SrCaGeS$_4$ (Fdd2, #43) by r2SCAN0 (remark: doubtful: it includes the strain energy of another functional's geometry) -> energy of mixing from Ca2GeS4 and Sr2GeS4 in the Fddd structure -0.831 meV/atom